We ran r2SCAN+rVV10 on the reaction Br* + H* → HBr (ligand's removal by adsorbed hydrogen; following HBr → Br* + H*) on unpassivated Al(111) surface (lateral cell area of 1.10 nm²) and found that its R(H-Br) in the transition-state geometry, new bond is 1.63 Å, its TS bond length of the H–Al bond that is cleaved is 2.33 Å, its TS bond length of the Br–Al bond that is cleaved is 4.11 Å and its νi(TS), lower bound is 358 cm^-1.